First-principles data

the reaction Cu(dmap)2* → Cu(CH3N(CH3)CH2C(CH3)O)(dmap)* + H* on Al/Cu-terminated θ-CuAl2(101) (dmap: 1-dimethylamino-2-propoxide) was studied in rev-vdW-DF2 (remark: this method missed its lab check; the barrier may be far too high, as the path may not begin at the reactant's lowest pose; it probably has a faster way to split), where its energy of the transition state relative to the gas-phase reactant equals -2.55 eV.

The band of the antisymmetric Si-C stretch of CH3 bonded to Si (mixed with the rock of CH3 bonded to Si; motion of the slab's own bonds; one mode per cell) on amorphous SiO2 with 4.1 Si-CH3 per nm² (1.5 nm² cell) was studied in r2SCAN+rVV10 (remark: not checked against measurements; one small patch, and a learned potential made the glass), where its infrared intensity (per cell, field normal to the surface) equals 10 km/mol.

The band of the antisymmetric Si-N stretch of NH bonded to two Si (one mode per cell) at the reacting site after the step N-H* + SiH3(NiPr2) → N-SiH3* + HNiPr2 on NH2/NH-terminated β-Si3N4(0001) (6.0 NH2 nm⁻², 6.0 NH nm⁻²) (1.5 nm² cell) was studied in GGA-PBEsol (remark: such values missed their lab check in r2SCAN+rVV10; the product may have lower forms), where its harmonic wavenumber equals 930 cm-1.

Within optB86b-vdW on r2SCAN geometries, Ir migration by the interstitial mechanism in Pd2Si (space group P-62m) (remark: not checked against measurements) is found to have an energy of the true interstitial above the lowest form, where it takes a host atom's site of 0.26 eV.

Within one-shot HSE06 on r2SCAN+rVV10 orbitals and geometries, an unsupported 5-cation-layer HfO2 (101) slab cleaved from the tetragonal P42/nmc phase (indexed on a 3.6 × 3.6 × 5.2 Å cell, with 6 H2O taken up on each face per 45 Å² cell) (remark: the same calculation in r2SCAN+rVV10 missed its lab check; the bare film is only metastable) is found to have an energy change from the bare film (per H2O taken up, negative if favorable) of -0.835 eV.

Within PBEsol ΔSCF on r2SCAN geometries, the zinc-silicon pair (Zn_Al–Si_Al) in sapphire (aluminium oxide) (charge 0, atom: O with 1 Si at 1.82 Å, 2 Al at 1.84 to 1.88 Å and 1 Zn at 2.25 Å, 1.8 Å from the defect) (remark: such values missed their lab check) is found to have a core-level O 1s binding-energy shift (relative to the perfect crystal) of -0.05 eV.

Within harmonic transition-state theory on r2SCAN+rVV10//rev-vdW-DF2, PH* + * → H* + P* on Co/Si-terminated CoSi2(110), with * a surface site (remark: the same calculation in rev-vdW-DF2 missed its lab check on barriers) is found to have a log10 of the forward rate constant in s⁻¹ (200 °C) of 10.4, a log10 of the forward rate constant in s⁻¹ (300 °C) of 11.0, a log10 of the forward rate constant in s⁻¹ (400 °C) of 11.4 and a log10 of the backward rate constant in s⁻¹ (300 °C, per site at unit coverages) of 6.2.

V at the [1-10] Σ11 (332) symmetric tilt grain boundary in bcc Mo (one solute atom per 0.93 nm²) was studied in RPBE (remark: the same calculation in r2SCAN missed its lab check), where its segregation energy from a substitutional site in bulk Mo (negative if bound) (most stable site) equals 0.06 eV.

Within r2SCAN+rVV10, initially bare rutile SnO2(110), after adsorbing 2.3 HBr per nm² (1.29 nm² cell) (remark: from a provisional projection; sensitive to the slab's thickness) is found to have a mean H-O ICOHP (added H bonded to 1 O) of -8.98 eV and a mean H-O bond order ICOBI (added H bonded to 1 O) of 0.74.

A lithium interstitial in zinc-blende aluminium phosphide (space group F-43m, no. 216) (with the pure elements as reservoirs) was studied in HSE (remark: a lower state may be missing; not checked against measurements), where its formation energy with Fermi level in mid gap equals -0.61 eV, its most stable charge with Fermi level in mid gap equals 1 e and its formation energy with Fermi level at valence band top (charge +1) equals -1.76 eV.

Within PBEsol on r2SCAN geometries, a recoiling Al atom in AlN (space group P63mc) (wurtzite structure, bonded to 4 N, 192-atom cell at 0 K, kicked along [-0.52 1 -0.48 0.13], 41° from pointing at a bonded neighbour, on a line that passes 0.4 Å from the Al atom 3.1 Å ahead, one trajectory after a recoil of 61.6 eV) (remark: not checked against measurements) is found to have an energy stored in the relaxed damage of 11.12 eV.

Within r²SCAN, an ordered alloy with selenium at a site fraction x = 1/16 on the germanium sublattice of germanium (Ge) (space group Fd-3m, no. 227) (neutral Ge15Se cell of symmetry F-43m) is found to have a mean lattice constant a (of the host's cell) of 5.741 Å.

An ordered monolayer of the alkyne C14H26 (Si-H* + R-C≡CH → Si-CH=CHR*, R = dodecyl) on Si(110) with every atop Si site capped by one H atom (4.79 molecules per nm², 2 per cell) was studied in rev-vdW-DF2 (remark: this kind of calculation missed its lab check; such tilts were far too large), where its mean tilt of the tails from the surface normal equals 35.5 degrees.

The gallium-boron pair (Ga_Si–B_Si) in 4H-silicon carbide (in its lowest form at each charge) was studied in DD-r2SCAN (remark: not checked against measurements), where its relaxation volume (charge -1, Fermi level at the valence band top) equals -1.8 Å³, its relaxation volume (charge -1, Fermi level at the conduction band bottom) equals -2.3 Å³, its slope of the formation energy with tensile biaxial strain in the (001) plane (charge -1, Fermi level at the valence band top) equals 105 meV/%, its slope of the formation energy with tensile strain under uniaxial stress along [100] (charge -1, Fermi level at the valence band top, minimum over orientations) equals 17 meV/% and its slope of the formation energy with tensile strain under uniaxial stress along [100] (charge -1, Fermi level at the valence band top, maximum over orientations) equals 60 meV/%.

the antipolar Pbca phase of HfO2 with Sr substituted on 6.25% of the cation sites and 3.12% of the O sites vacant for charge compensation (clamped to the polar phase's (001) plane at +2% biaxial strain, in its own lowest orientation, one quasi-random Hf30Sr2O62 cell) was studied in r2SCAN+rVV10 (remark: not checked against measurements), where its energy relative to the polar Pca21 film equals -31.5 meV per formula unit.

the homogeneous gas reaction in which IrH(CO)3 oxidatively adds CH3CH2I to afford IrH(C2H5)I(CO)3 was studied in PBE0-D3(BJ)//ωB97X-D3(BJ) (remark: the same calculation in ωB97M-V missed its lab check on activation energies; backside and radical paths weren't searched), where its activation enthalpy at 298 K (from separated reactants, singlet path) equals 96.4 kJ/mol.

The vacancy-manganese pair (V_Ga–Mn_Ga) in gallium(III) nitride (GaN) (charge +1, spin 2, about C1 symmetry, nucleus: Mn with 4 N at 1.68 to 1.86 Å, part of the defect and with the most spin) was studied in PBEsol on HSE06 geometries (remark: transition-metal guests' couplings missed their lab check; a state with opposed spins is lower; the ground state is unsure; the orbital term is left out, and may be large), where its isotropic ⁵⁵Mn hyperfine coupling a equals -41.9 MHz and its axial ⁵⁵Mn hyperfine coupling b (A∥ = a + 2b) equals -17.0 MHz.

Within rev-vdW-DF2 on r2SCAN+rVV10 geometries, single H2O molecule + free-standing monolayer h-BN with an 16-atom, four-ring pyrene-shaped pore and 10 rim atoms each terminated by one H (the relaxed defect's two sides differ, and one is called the upper) (remark: r2SCAN+rVV10 missed its lab check on the few such cases measured) is found to have an adsorption energy (in its physisorption well on the upper side, negative if bound) of -0.330 eV.

Within optB88-vdW on rev-vdW-DF2 geometries, an ordered monolayer of the amine C10H6F17N (R-NH2 → RNH2*, R = 1H,1H,2H,2H-perfluorodecyl) on clean (100) facet of TiN (3.2 molecules per nm², 2 per cell) (remark: not checked against measurements; noisy by about 0.05 eV) is found to have a work function of the uncoated surface of 3.19 eV.

Within r2SCAN ΔSCF on r2SCAN+rVV10 geometries, a surface O atom (bonded to O and 5 La; 3.4 Å below the adsorbate-free surface's top heavy atom) beside reacted Cl2 (split into 2 × Cl (on La)) on hydroxylated h-La2O3(0001) with 10.0 OH nm⁻² (coverage 0.83 per nm²) (remark: its lab check passed, but had no case like this; one of several forms of this termination; the surface is metastable, as it has a lower form; other products may be lower; a little less sure, as it converged slowly) is found to have a core-level O 1s binding energy (from the vacuum level of the adsorbate-free surface, calibrated to one measured line) of 534.95 eV.

Sb migration by the vacancy mechanism in ZrSi2 (space group Cmcm) (on Si's site, paired with a vacancy of Si, axes c < a < b) was studied in optB86b-vdW on r2SCAN geometries (remark: not checked against measurements; activation energies built on it missed their lab check), where its migration barrier (within the (010) plane) equals 0.91 eV, its upper bound on the migration barrier (in all three dimensions) equals 2.42 eV and its top of the highest hop in which the guest moves (above the lowest guest-vacancy pair) equals 0.62 eV.

Within r2SCAN-D4//ωB97X-D3(BJ), the gas-phase dissociation Hf(OMe)4(thf) → Hf(OMe)4 + THF (thf: tetrahydrofuran) (remark: not checked against measurements) is found to have a bond dissociation energy at 0 K of 0.55 eV.

Within transition-state theory with Eckart tunneling on ωB97M-V//ωB97X-D3(BJ), the gas-phase protolysis TaH2I3 + H2 → TaH3I2 + HI (remark: this method missed its lab check on rates) is found to have a log10 of the rate constant in cm³ molecule⁻¹ s⁻¹ (100 °C, high-pressure limit) of -29.8, a log10 of the rate constant in cm³ molecule⁻¹ s⁻¹ (200 °C, high-pressure limit) of -25.9, a log10 of the rate constant in cm³ molecule⁻¹ s⁻¹ (300 °C, high-pressure limit) of -23.3 and a log10 of the rate constant in cm³ molecule⁻¹ s⁻¹ (400 °C, high-pressure limit) of -21.5.

A platinum interstitial in ordered Hf0.5Zr0.5O2 (space group P21, no. 4) (an ordered alloy) was studied in DD-RSH-CAM (remark: a further charge may be stable; a lower state may be missing; this method missed its lab check), where its highest stable charge equals 4 e.

Within ωB97M-V//r2SCAN+rVV10, the reaction GeH4(g) + H* → GeH3* + H2(g) (exchange with a surface group; the molecule's Ge atom gives one of its own H atoms to the leaving group, and takes the surface's) at a surface Sn atom next to Ge on Ge(001) surface with a 2×1 surface unit cell and H termination (2.56 nm² cell) (remark: not checked against measurements) is found to have an adsorption energy before reaction (negative if bound) of -0.28 eV and a reaction energy (from the separated reactants to the separated products, at the best site found) of -0.48 eV.

Within HSE06 ΔSCF on r2SCAN geometries, an In atom (neighbours O at 2.11, 2.12, 2.13, 2.24, 2.26 and 2.34 Å; nearest metal Zn at 2.94 Å; 2.69 Å from the defect) at interstitial H (charge +1; as a hydroxyl; nearest metals Zn at 2.5 Å, Zn at 2.5 Å, In at 2.7 Å, In at 2.7 Å and In at 2.8 Å) in a-InZnO (In:Zn = 5:1) (remark: not checked against measurements; a learned potential made the glass; without the cell's charged background, about 0.2 eV higher per unit of positive charge) is found to have a core-level In 3d binding-energy shift (relative to its element's mean in the defect-free film) of -0.22 eV.

Within LAK with a full core hole on r2SCAN geometries, an O atom (of a hydroxyl; neighbours In at 2.17 Å (which has 6 O), In at 2.21 Å (5 O), In at 2.38 Å (6 O); H at 0.971 Å; 0.97 Å from the defect) at interstitial H (charge +1; as a hydroxyl; nearest metals In at 2.7 Å, In at 2.7 Å, In at 2.7 Å, In at 3.2 Å and In at 3.8 Å) in amorphous In2O3 (1 eV broadening, energy scale calibrated to ZnO's measured peak) (remark: such values missed their lab check; a learned potential made the glass; the structure isn't a minimum in HSE06) is found to have an onset of the O K-edge absorption (where the cross-section reaches 0.25 Mb) of 533.53 eV, a centroid of the O K-edge absorption (over 528 to 548 eV) of 539.22 eV, a peak energy of the O K-edge absorption (1st of 3 peaks) of 535.5 eV, a peak energy of the O K-edge absorption (2nd of 3 peaks) of 539.2 eV and a peak energy of the O K-edge absorption (3rd of 3 peaks) of 544.2 eV.

Within r2SCAN on r2SCAN+rVV10 geometries, a C atom (bonded to 2 H, C and S) of intact adsorbed BuSH on bare NiSi (010) substrate (Pnma axes, b < a, c) (coverage 0.89 per nm²) (remark: the thin slab distorts; the surface is metastable, as it has a lower form; at best metastable, as a reacted form is lower) is found to have a Bader charge of C (ground state) of -0.10 e, a Bader charge of C (with the core hole, counting its charge) of -1.06 e and an adsorbate's gain of Bader electrons with the core hole (which overstates the charge transfer) of 0.51.

Within r²SCAN, the 14 O atoms (those within 4 Å of the defect) at an O vacancy (charge 0; the missing O was bonded to 2 In and 1 Zn; nearest metals In at 1.7 Å, In at 2.2 Å, Zn at 2.4 Å, In at 3.0 Å and In at 3.1 Å) in amorphous multicomponent oxide with In, Ga and Zn cations in a mole ratio of 2:1:3 (remark: not checked against measurements; a learned potential made the glass) is found to have a mean initial-state O 1s binding-energy shift (relative to the same atoms without the defect) of 0.06 eV.

Interstitial C in MoP (space group P-6m2) (under 1 bar each of CH4 and H2, if no compound forms) was studied in r²SCAN (remark: not checked against measurements), where its log10 of the solubility in C atoms per host atom (100 °C) equals -60.6, its log10 of the solubility in C atoms per host atom (400 °C) equals -31.2 and its log10 of the solubility in C atoms per host atom (800 °C) equals -17.4.

An O atom (bonded to 4 Ga at 1.86 to 2.07 Å) in amorphous In-Ga oxide (In:Ga = 1:5) (defect-free, quenched sample 6) was studied in LAK on r2SCAN geometries (remark: such values missed their lab check; a learned potential made the glass), where its quadrupole coupling C_Q of ¹⁷O equals -2.51 MHz.

near-interface C_O plus H in an a-Al2O3/a-In3GaZn2O8 stack (2.3 Å into the amorphous In3GaZn2O8 from interface 1) was studied in HSE (remark: one site in one model; its depth differs with its charge), where its net spin moment (charge state +3) equals 0.00 μB.